Simulation summary

Task: estimate the GGA-PBEsol result for TaAlRu4 [F-43m, no. 216].
Answer: lowest Γ-point phonon frequency excluding acoustic modes (imaginary reported as negative) -95.70 1/cm